Simulation summary

With PET-OMAD-S (machine-learned potential), we obtain for Ba4ICl7 (Pm) an atomic volume of 30 Å3/atom.
With PET-OMAD-S (machine-learned potential), we obtain for CSi3 (R-3) (remark: doubtful: the cells may differ in a second way, such as a distortion that only some of them made, so their differences needn't come from the stated change) an atomic volume of 13 Å3/atom.
With PBEsol, we obtain for a neutral Hg-on-Mg antisite in HgMgS2 (P3m1) (36-atom cell, from the pure elements) (remark: doubtful: it includes the strain energy of another functional's geometry) a formation energy of 2.4 eV.
With revPBE, we obtain for GaPN2O (Cm) an enthalpy of formation of -0.7 eV/atom.
With r2SCAN+rVV10, we obtain for a free-standing 2D crystal of Sn3MgO4 (Pmm2) (N = 2 layers) a calculated band gap Eg of 1.3 eV.
Calculations on a (010) slab of TiZrSi4 (Amm2) (7.2 Å thick film) with optB88-vdW yield an average DOS within approximately ±0.2 eV of the Fermi level of 0.656 states/eV per atom.
Calculations on a (110) slab of tetragonal VIr (5.8 Å thick film) with vdW-DF-cx yield a vacuum work function of 4.6 eV.
Calculations on the (110) surface of chalcopyrite CuAlSe2 (I-42d) (5.9 Å film) with PBEsol yield an IP of 5.5 eV.
With PBE, we obtain for a (010) slab of Zn2NCl (Pna21) (10.9 Å thick film) an IP of 6.3 eV.
Calculations on selenium disulfide (C2) with revPBE+D3(BJ) (remark: doubtful) yield a me* of 0.29 m0.
Calculations on a neutral H interstitial in R8 Si (R-3) (32-atom cell, from the pure elements) with optB88-vdW (remark: doubtful: it includes the strain energy of another functional's geometry) yield a formation energy of 0.9 eV.
Calculations on a free-standing 2D crystal of SnGeSe2 (P21/m) (N = 2 layers) with rev-vdW-DF2 yield a calculated band gap Eg of 0.7 eV.
With LDA, we obtain for a film, in (010) orientation, of platinum silicide (thickness ~7 Å, Co replacing the outermost Pt atoms) an average DOS within approximately ±0.2 eV of the Fermi level of 0.633 states/eV per atom and a largest local spin magnetic moment μ_spin of 0.004 μB.
Calculations on the (100) surface of LaCu2Si2 (I4/mmm) (8.2 Å film) with PBE yield an average DOS within approximately ±0.2 eV of the Fermi level of 0.496 states/eV per atom.
With PBEsol, we obtain for NiMnTe2 (R-3m) an atomic volume of 20 Å3/atom.
With r2SCAN, we obtain for AlCo2Si2 (P-3m1) an average DOS within approximately ±0.2 eV of the Fermi level of 0.294 states/eV per atom.